Computed values

V3MnFe2 [Cmmm] by r2SCAN + spin-orbit coupling -> orbital moments (spins along c, Mn) 0.012 μB, orbital moments (spins along b, Mn) 0.012 μB
SrPtAu [Imma] by r2SCAN -> field gradient Vzz (Au) -30.4 ×10²¹ V/m², field gradient's asymmetry (Au) 0.24, quadrupole coupling size (Au) 402 MHz, highest NQR line (Au) 203 MHz
HgCd2S3 [Cmc21] by r2SCAN+rVV10 -> rms displacement along one axis at 0 K (Hg) 0.048 Å, rms displacement along one axis at 0 K (Cd) 0.048 Å, rms displacement along one axis at 0 K (S) 0.054 Å
ZrMnIr2 [P4/mmm] by r2SCAN + spin-orbit coupling -> orbital moments (spins along c, Mn) 0.049 μB, orbital moments (spins along c, Ir) 0.026 μB, orbital moments (spins along b, Mn) 0.045 μB, orbital moments (spins along b, Ir) 0.007 μB
Ba-In-Bi compound Ba5In2Bi [I4/mcm, No. 140] by r2SCAN -> electrons outside the atoms per formula unit 0.09
Ti3O3N2 [Cm, No. 8], free holes by HSE06 + spin-orbit coupling -> highest power factor over relaxation time (300 K) 10 ×10¹⁰ W/(m K² s)
nickel gallium sulfide NiGaS2 [I2_12_12_1, No. 24] by r2SCAN -> rms displacement at 298 K (S, a) 0.090 Å, rms displacement at 298 K (S, b) 0.091 Å, rms displacement at 298 K (S, c) 0.089 Å
barium gold zinc germanide BaAuZnGe2 [I-4m2, No. 119] by r2SCAN -> bulk over shear modulus 2.84, transverse sound speed 1.70 km/s, mean sound speed 1.90 km/s, Debye temperature 202 K
cesium mercury nitride CsHgN [C2/m, No. 12] by r2SCAN+rVV10 -> net magnetic moment 0.00 μB per atom
SrLaCuSe2S [Cmcm, No. 63] by GW (G₀W₀@r2SCAN) -> computed least direct gap 2.65 eV, computed band gap with spin-orbit coupling 2.26 eV, computed least direct gap with spin-orbit coupling 2.63 eV
bismuth molybdenum oxide Bi10Mo3O24 [C2, No. 5], free holes by r2SCAN + spin-orbit coupling (remark: The holes are so heavy that they may hop rather than move in bands, which the calculation assumes) -> highest power factor over relaxation time (300 K) 5.1 ×10¹⁰ W/(m K² s), highest power factor over relaxation time (600 K) 6.6 ×10¹⁰ W/(m K² s), highest power factor over relaxation time (900 K) 7.8 ×10¹⁰ W/(m K² s)
Sr2InRuO6 [C2/m] by r2SCAN + spin-orbit coupling -> orbital moments (spins along [−0.03 1 0.15], Ru) -0.021 μB, orbital moments (spins along [0.78 0.01 1], Ru) -0.019 μB